NaCa2Ni2O6 (C2/c) | r2SCAN+U | compression modulus 124 GPa
Cu₂MoO₅ (copper molybdenum oxide) (C2/m) | r2SCAN | compression modulus 64 GPa
ThScZrP₂ON (R3m) | r2SCAN | compression modulus 134 GPa
CaGd2O4 (Fd-3m) | r2SCAN | compression modulus 114 GPa